DFT results

We ran transition-state theory on r2SCAN+rVV10 on the reaction O-H* + Hf(MeCp)2Me(OMe) → O-Hf(MeCp)2(OMe)* + CH4 (Hf(MeCp)2Me(OMe) = methoxo(methyl)bis(methylcyclopentadienyl)hafnium) at a full inhibitor layer of (dimethylamino)trimethylsilane (bound by SiMe3(NMe2) + H* → SiC3H9* + C2H7N; 2.8 per nm²) on amorphous SiO2 with 4.1 OH per nm² (1.45 nm² cell, gas at 10 Pa) (remark: not checked against measurements; a structure isn't fully relaxed; from a constrained structure, not a true saddle; one patch of a glass that a learned potential made; the final products' energy is unknown; the slab has a lower form; with estimated vibrations) and found that its log10(net TOF / s⁻¹) at 150 °C, without competing reactions is -36.9, its log10(net TOF / s⁻¹) at 250 °C, without competing reactions is -30.6 and its log10(net TOF / s⁻¹) at 350 °C, without competing reactions is -26.3.